Calculated properties

| Crystal | Space group | System | Method | Remark | Result |
|---|---|---|---|---|---|
| AlCTi2 | P63/mmc | one P atom captured by the Al monovacancy, P with 6 Ti and 6 Al neighbors | r2SCAN+rVV10 on rescaled r2SCAN geometries | not checked against measurements | E_b of interstitial P to the vacancy (no ZPE, E_b > 0 for attraction) 3.44 eV; P–vacancy binding energy (relative to interstitial P, positive for attraction, with r2SCAN ZPE correction) 3.46 eV |
| monoclinic HfO2 | P21/c | S on O's site next to W on Hf's site, charge 0, spin 1, on the O site with 3 Hf at a mean 2.08 Å, about C1 symmetry, nucleus: Hf with 6 O at 2.03 to 2.25 Å and 1 S at 2.53 Å, 3.49 Å from the atom with the most spin | r2SCAN on HSE06 geometries | - | net unpaired spin inside the atomic Voronoi polyhedron 0.012 electrons |
| TiN(001)/monoclinic HfO2(010)/TiN(001) capacitor | - | Hf atom (bonded to 4 O at 2.04 to 2.17 Å, 1 C at 2.07 Å and 1 N at 2.32 Å; bonded to the added C; 2.3 Å into the monoclinic HfO2(010) from the electrode's outer plane) at interstitial C (2.1 Å into the monoclinic HfO2(010) from the electrode's outer plane) in a stack | PBEsol ΔSCF on r2SCAN geometries | atoms' shifts narrowly missed their lab check; one small model of the interface; the stack has a lower, rebuilt form; includes a wider rearrangement of the stack; atoms move off their sites; the oxide's binding energies are probably too high | shift in Hf 4f core-electron binding energy (CEBE) on going from HfF4 gas (vacuum-level zero) to the solid (Fermi-level zero) -9.49 eV |
| amorphous oxide with a metal composition of In:Ga:Zn = 2:3:1 | - | O atom (bonded to 2 In and 1 Ga; 3.57 Å from the defect) at an O vacancy holding one H (charge -1; as H on metal; the missing O was bonded to 3 In; nearest metals In at 1.8 Å, In at 2.3 Å, In at 2.5 Å, Zn at 2.9 Å and Ga at 3.0 Å) | DFT (r2SCAN) | such values missed their lab check; a learned potential made the glass; metals trap two of the electrons, and in HSE06 such forms are almost never as stable as charge +1 | electric quadrupole coupling constant C_Q of the O-17 nucleus 4.44 MHz; asymmetry parameter η of the electric field gradient tensor 0.50 |
| pair of nitrogen atoms replacing neighboring selenium atoms on opposite faces of a free-standing 2H-phase MoSe2 monolayer | - | - | r2SCAN+rVV10 | not checked against measurements | pairing energy (neutral pair from neutral constituents, energy cost of separating the pair) 0.21 eV |
| MgO2Zn | Pmc21 | Si substitutional on O (Si_O), ordered alloy, 2a site coordinated by 2 Mg and 2 Zn at an average distance of 1.98 Å | DD-RSH-CAM | this charge state isn't settled | distance between Si and its nearest neighbor O in the +6 charge state 1.63 Å; off-centre displacement of the Si atom at charge +6 1.82 Å; distance between Si and its nearest neighbor O in the +5 charge state 1.63 Å; off-centre displacement of the Si atom at charge +5 1.82 Å; distance between Si and its nearest neighbor O in the +4 charge state 1.66 Å; off-centre displacement of the Si atom at charge +4 1.94 Å |
| reaction MoF6(g) + 2 NH3(g) → MoN(s) + 1/2 N2(g) + 6 HF(g) | - | - | optB88-vdW//rev-vdW-DF2 | this method missed its lab check, putting depositions too far uphill | ZPE-uncorrected reaction energy (electronic energies only) 2.27 eV; ΔG at 200 °C with each gas at 1 bar -0.20 eV; ΔG at 300 °C with each gas at 1 bar -0.67 eV; ΔG at 400 °C with each gas at 1 bar -1.14 eV |
| reaction of PtH3F3 with H2 to form PtH4F2 and HF in the gas phase | - | - | ωB97X-D3(BJ) | a species has a lower, rearranged form; a species is a high-lying triplet, not what would really form | entropy of reaction at 298 K and 1 bar 27.1 J/(mol K); ΔZPE_rxn 4.4 kJ/mol |
| amorphous SiO2 with 4.1 F per nm² | - | etch step (*O)2SiF2 + HF(g) + NH3(g) → (*O)SiF3 + *OH + NH3(g) (HF breaking the Si-O back bond, with NH3 as the proton's relay; once the site has reacted with 1 HF), at the Si that starts bonded to F at 1.56, F at 1.57, O at 1.60 and O at 1.60 Å, whose 1.60 Å bond breaks, 1.45 nm² cell | HSE06-D3(BJ)//r2SCAN+rVV10 | not checked against measurements; one patch of a glass that a learned potential made; one site of one small amorphous model; the surface is metastable, as it has a lower form | co-adsorption energy of the two reactant molecules (negative if bound) -1.11 eV; overall reaction energy (isolated reactants to isolated products) -0.60 eV; reaction energy from separated reactants to adsorbed products -1.21 eV; desorption energy E_des of the volatile product 0.61 eV |
| gaseous Sn(OH)(dmap) | - | name: (1-dimethylamino-2-propoxo)(hydroxo)tin | binary-encounter-Bethe (BEB) theory on G0W0 levels//ωB97X-D3(BJ) | not checked against measurements | total electron-impact ionization cross section at 10 eV 0.406 Å²; total electron-impact ionization cross section at 12 eV 1.46 Å²; total electron-impact ionization cross section at 15 eV 3.90 Å²; total electron-impact ionization cross section at 20 eV 9.22 Å²; total electron-impact ionization cross section at 30 eV 17.0 Å²; total electron-impact ionization cross section at 50 eV 23.4 Å² |
| lone Al atom adsorbed on Pt(111) with both in-plane lattice constants expanded by 3% | - | - | RPBE | the same calculation in r2SCAN+rVV10 missed its lab check on metal adatoms; the program warned about an electronic state | adsorption energy relative to the free atom (negative = bound) -4.641 eV |
| the third intermediate in the aqueous cleavage of the Si-Ge bond of SiF3-Ge(SiH3)3 (a cluster model of SiGe) by OH⁻ | - | 3 further explicit waters, etchant at 1 mol/L, associative path; at this point: with the bond broken and a new group on the center | ωB97M-V/SMD//B3LYP-D4 | - | charge of the central Si in Knizia's intrinsic atomic orbital scheme 2.03 e; IAO-derived partial atomic charge on the Ge being displaced -0.63 e |